DFT results

formula, space group, system, method, remark, surface energy [J/m2]
La2NiCoO6, R-3, (11-23) surface, r2SCAN meta-GGA, may be polar, 1.44
Cu2HgSnTe4, I-42m, (111) surface, r2SCAN+rVV10, -, 0.48
Mg2ZrIr3, Cmmm, (132) surface, DFT (PBEsol), -, 2.13
(010)-oriented CuSn2Sb3 surface, No. 9, -, r2SCAN+rVV10, -, 0.68